DFT results

Compound; Case; Theory; Remark; Carbon–carbon bond distance (shortest in the defect centre) [angstrom]
diamond (carbon); native C interstitial paired with substitutional Al (C_i–Al_C), charge -2, Cs symmetry; HSE06 at r²SCAN's lattice; the defect has a further local mode, which wasn't calculated; 1.324